First-principles data

compound; symmetry; system; functional; remark; work function [eV]
TaW₂Mo(110) slab; F4̄3m; 9.0 Å thin film; PBEsol; -; 4.75
SrAg₂GeSi(100) slab; I4mm; 8.7 Å thin film; r²SCAN; -; 3.73
CaPdBN(100) slab; P4/nmm; 16.8 Å thin film; r²SCAN; doubtful; 3.13
SrAl(112̄0) slab; R3̄m; 8.9 Å thin film; r2SCAN+rVV10; -; 3.22
Mn₃Sn₂(101̄1) slab; R3̄m; 4.5 Å thin film; r²SCAN; "not the ground state; doubtful"; 4.31
SrAu3Sn2; C2/m; (100) surface, 8.3 Å film; r²SCAN; -; 3.95
L12 PdCu₃(311) slab; -; 5.5 Å thin film; HSE06; doubtful; 4.37
AgSbGa₂S₅; -; freestanding sheet; LDA; doubtful; 4.27